Crystal, Case, Functional, Remark, Minimum E_seg with respect to an equivalent bulk RuAl site (negative if bound) [eV]
Si-on-Al substitutional defect at a CsCl-type RuAl Σ5 (310)[001] symmetric tilt CSL boundary, 1.18 solutes per nm² of boundary, GGA-PBEsol, not checked against measurements, -0.27